Computed values

crystal & symmetry & case & functional & remark & result \\
\hline
cubic ZrIr4Hg & F-43m & - & LDA & - & volume 16 Å3/atom \\
TeSe3 & P4/mmm & +1.6% uniaxial strain along [001] & r2SCAN & without LO-TO splitting & highest optical phonon frequency at Γ 162 cm⁻¹ \\
orthorhombic ZnMnTe2 & Pmmm & - & PBEsol & - & unit cell dimension a 3.975 Å; lattice constant b 3.995 Å; lattice parameter c 5.688 Å; crystal density 6.904 g/cm³; mean nearest-neighbour (NN) spacing 2.818 Å \\
Ga8P3As5 & P2 & -1.5% uniaxial strain along [100] & HSE06@PBE & - & calculated Eg (direct) 1.748 eV \\